GGA-PBE predicts that the (110) cubic GaN surface (6.4 Å thick) (remark: doubtful: it includes the strain energy of another functional's geometry) has a specific surface energy of 1.81 J m-2.
GGA-PBE gives the (0001) surface plane of rhombohedral Li5Sn2 intermetallic (space group R-3m) (19.8 Å thick) a work function Φ of 3.54 eV.
PET-OMat-S (machine-learned potential) predicts that Hf3ZrAl4N8 (space group P-3m1) has a Hill-averaged shear modulus GH of 159.6 GPa, a polycrystalline Young's modulus (Hill) of 390.1 GPa, a C11 of 484.1 GPa, a C12 of 103.4 GPa, a C13 of 62.85 GPa and a C33 of 693.0 GPa.
MACE-MPA-0 (machine-learned potential) predicts that the (11-20) surface of In2PSb (space group R3m) (8.8 Å film) has a specific surface energy of 0.37 J m-2.
WC gives the (110) surface plane of cubic Mg2AuCd intermetallic (space group Fm-3m) (9.4 Å thick) a D(E) averaged from about 0.2 eV below to about 0.2 eV above EF of 0.329 states/eV per atom.
r²SCAN predicts that the (010) monoclinic SnGeTe2 surface (space group Cm) (8.6 Å thick) has an E_vac − E_VBM of 4.86 eV.
WC gives a film with its surfaces parallel to the (101) planes of Hg (slab thickness of about 12 Å) a work function Φ of 4.47 eV.
Experiment gives Mo (Im-3m) a mean surface energy of 1.96 J/m² (solid at melting point). GGA-PBE predicts that the (111) surface of Mo (space group Im-3m) (9.9 Å film) (remark: doubtful: it includes the strain energy of another functional's geometry) has a specific surface energy of 3.00 J m-2.
GGA-PBEsol gives a neutral O vacancy (3-fold site) in HfSnSi2O8 (space group I-4m2) (36-atom cell) a max. displacement of host atoms of 0.538 Å.
rev-vdW-DF2 gives an isolated sheet of 2H-WSSe (2-layer) (remark: doubtful) an electron affinity (EA) of 3.56 eV.
MACE-MPA-0 (machine-learned potential) predicts that the (100) tetragonal hafnium tantalum oxide HfTa2O6 surface (space group I4/mmm) (7.1 Å thick) has a specific surface energy of 0.67 J m-2.
LDA+U predicts that the (001) surface of Ba2CuO3 (space group Immm) (19.5 Å film) (remark: doubtful: it includes the strain energy of another functional's geometry) has a specific surface energy of 0.60 J m-2.